- gaseous IrS⁺, quintet, cation of: iridium monosulfide: PBE0-D3(BJ)//ωB97X-D3(BJ) (remark: the singlet is spin-contaminated, so the true gap may differ much) singlet energy relative to the quintet (without ZPE) 0.48 eV